Calculations on a two-dimensional (2D) nanosheet of beta-indium monoselenide (1 layer) with LDA yield an ionisation energy of 6.1 eV.